InAl3 [I4/mmm]; DFT (LDA); wavenumber of the lowest-lying optical phonon at the Brillouin zone centre (negative if imaginary) 119.0 cm^-1
Al6Cu2Ru [Cmcm]; PET-MAD-S 1.6 (machine-learned potential); bulk elastic modulus 104 GPa
Ta2S5 [Cmmm]; RPBE; DOS within ~0.2 eV of E_F 0.518 states/eV per atom
4H-silicon carbide, initialized in form 2 of P63mc; vdW-DF-cx (remark: doubtful: it includes the strain energy of another functional's geometry); total energy with respect to the P3m1 structure -0.09 meV/atom
yttrium chromite (YCrO3) [R-3c], -1.5% biaxial strain parallel to (0001); WC+U; maximum local spin moment 2.606 μB; vs observed: unstrained YCrO3 (orthorhombic perovskite, Pnma): ordered moment 3 μB (for Cr, neutron diffraction)
MgZnO2 [R-3m]; PET-OMAD-S (machine-learned potential); elastic Debye temperature θ_D 635.0 K
GaInO3 [R32]; DFT-PBE (remark: without LO-TO splitting); maximum zone-center phonon frequency (no LO-TO splitting) 598 cm^-1
TlBiS2 [R-3m]; AM05; calculated direct gap E_g,dir 0.457 eV; vs observed: band gap 0.4 eV
SnSi13 [R3]; PET-OMAD-S (machine-learned potential); wavenumber of the lowest-lying optical phonon at the Brillouin zone centre (negative if imaginary) 99.48 cm^-1
Sc3YAl2O9 [P3m1]; DFT-PBEsol; effective mass of electrons 1.24 mₑ
Mo2SeTe3 [P3m1]; DFT-HSE06; calculated direct gap E_g,dir 1.210 eV
Zn2Au3 [R-3m]; DFT-PBEsol (remark: doubtful: it includes the strain energy of another functional's geometry); ΔH_f 0.0 eV per atom